hexagonal lanthanum(III) oxide, Zr–Al complex (Zr_La–Al_La), charge +1, C1 but nearly Cs symmetry, local vibrational mode: the 2nd highest of 4 found about its light atoms; PBEsol at r2SCAN's lattice (remark: its lab check passed, but had no case like this); harmonic wavenumber: 671 cm⁻¹
bare Ru(0001) surface, band of the umbrella of CH3 bonded to Pt (the lower in wavenumber of 2 such; 2 modes per cell) at the reacting site after the step Pt(MeCp)Me3 → C9H15Pt* + H* (Pt(MeCp)Me3 dissociates at a C-H bond of the ring's methyl), cell area 1.0 nm²; PBEsol (remark: such values missed their lab check in r2SCAN+rVV10; the product may have lower forms); intensity-weighted ⟨ν̃_harm⟩: 1186 cm⁻¹